When Li₂MnO₃ (C2/m, monoclinic) is calculated with DFT (PBEsol) (remark: not the ground state), the E_f is -1.64 eV per atom. When BaSrGe2O6 (P4/mmm) is calculated with WC (remark: doubtful: it includes the strain energy of another functional's geometry), the E_f is -2.25 eV per atom. When Hg₃Se₂ (P4̄2₁m, tetragonal) is calculated with r²SCAN+rVV10 (remark: doubtful: it includes the strain energy of another functional's geometry), the E_f is -0.01 eV per atom. We ran PET-OMat-S (machine-learned potential) on CoFeMnNi₉ (Amm2, orthorhombic) and found that its E_f is -0.06 eV per atom. When Sr3Zr2SnO9 (P4/mmm) is calculated with MACE-MPA-0 (machine-learned potential), the E_f is -3.01 eV per atom. We ran AM05 on ordered AlP₀.₇₅As₀.₂₅ (Amm2, orthorhombic) and found that its E_f is -0.50 eV per atom. We ran DFT (PBEsol) on InGaAl4N6 (Cm) and found that its E_f is -1.08 eV per atom. When ordered LiCl₀.₇₅Br₀.₂₅ (Cmmm, orthorhombic) is calculated with DFT (PBE), the E_f is -1.79 eV per atom. When MoN₄TaW₂ (P3̄m1, trigonal) is calculated with DFT (PBEsol), the E_f is -0.65 eV per atom. We ran DFT (PBEsol) on ordered Ge₀.₅Sn₂.₅N₄ (Pm, monoclinic) (remark: doubtful: it includes the strain energy of another functional's geometry) and found that its E_f is 0.18 eV per atom. We ran DFT-LDA on CuGeO₂ (P4/nmm, tetragonal) and found that its E_f is -0.90 eV per atom. When MgN₂Si (P3m1, trigonal) is calculated with DFT (PBE), the E_f is -0.82 eV per atom.